Simulation summary

Compound  System  Method  Remark  Result
vitreous SrTiO3  reaction Ti-O + H2 → Ti-H + H-O of one molecule with one Ti-O bond, at one 1.84 Å bond picked for a low product, with the attacked Ti bonded to 5 O, and the leaving O to 1 Ti and 4 Sr at angles of 89°, 95°, 105° and 159° to the bond  rev-vdW-DF2 on r2SCAN+rVV10 geometries  barely checked against measurements; a learned potential made the glass; other bonds change too; probably about 0.2 eV too low, to judge by coupled cluster on molecules; the search is unsure in glasses with a metal; reducing the cations instead may be far more favourable; the attacked bond doesn't fully break  energy of the transition state with respect to the separated reactants (free molecule and glass) 1.30 eV
(10-10) α-quartz SiO2 bearing 7.6 vicinal OH groups per nm²  etch step (*O)3SiF + HF(g) + NH3(g) → (*O)2SiF2 + *OH + NH3(g) (HF breaking the Si-O back bond, with NH3 as the proton's relay), periodic slab with a lateral area of 1.31 nm²  r2SCAN+rVV10  this method missed its lab check on barriers; a higher saddle may lie on the way; the reference surface relaxed to a lower form  ΔE‡ measured from the separated reactants -0.35 eV; reverse barrier from an intermediate 0.08 eV
vitreous Hf2Si2O5N2  reaction Si-N + HBr → Si-Br + H-N of one molecule with one Si-N bond, for a single 1.78 Å bond selected for its low transition-state energy, attacked Si coordinated by 2 O and 2 N, leaving N by 1 Si and 3 Hf at 98°, 112° and 136° to that bond  PBE0-D3(BJ) on r2SCAN+rVV10 geometries  barely checked against measurements; a learned potential made the glass; other bonds change too; probably about 0.2 eV too low, to judge by coupled cluster on molecules; the search is unsure in glasses with a metal; the highest of 2 saddles; a higher saddle may lie on the way  energy of the transition state with respect to the separated reactants (free molecule and glass) 1.87 eV
vitreous ZnSnO3  reaction Sn-O + H2O → Sn-OH + H-O of one molecule with one Sn-O bond, single site picked for low TS energy, d(Sn–O) = 2.15 Å, attacked Sn coordination 6 O, leaving O coordination 2 Sn + 1 Zn, angles to the bond at that O = 102°, 103°  PBE0-D3(BJ) on r2SCAN+rVV10 geometries  barely checked against measurements; a learned potential made the glass; other bonds change too; probably about 0.2 eV too low, to judge by coupled cluster on molecules; the search is unsure in glasses with a metal; the attacked bond doesn't fully break  energy of the transition state with respect to the separated reactants (free molecule and glass) 0.31 eV; transition-state energy above the molecule's lowest state beside the bond 0.77 eV